Computed values

HfZr2N3(001) surface in Immm, orthorhombic, 14.4 Å film / PBEsol / surface energy 2.82 J/m^2
CuNi3 in Pm-3m, (111) surface, 6.0 Å film / PBE / electron spin polarization in an energy window around EF -62.87 % / max. atomic spin moment ms 0.661 Bohr magnetons